Simulation summary

crystal, space group, measured, method, crystal density [g/cc], signed distance to the hull of all other phases (positive above) [meV atom⁻¹], cohesive energy per atom [eV per atom]
ZnO, Pnma, "ZnO (P63mc): cohesive energy 3.78 eV per atom (printed per chemical bond, four bonds per atom pair); ZnO (phase not stated): density 5606 kg/m³ (hexagonal)", r2SCAN+rVV10, 5.69, 50, 3.88